Within r²SCAN, Be replacing Ga (Be_Ga) in ZB gallium arsenide (charge -1, atom: Ga with 4 As at 2.45 to 2.47 Å, 3.9 Å from the defect) is found to have a net Bader charge on Ga in the ground state of 0.66 e and a Δq_Bader(Ga) relative to the pristine bulk of -0.01 e.